Al2Cu [I4/mcm], V_Cu–C complex, C in 5-fold Al coordination by DFT (r2SCAN) → shortest C-Al interatomic distance 1.93 angstrom, distance from C to the nearest occupied ideal Al lattice site 1.53 angstrom, C displacement from the center of the nearest Cu vacancy 2.6 angstrom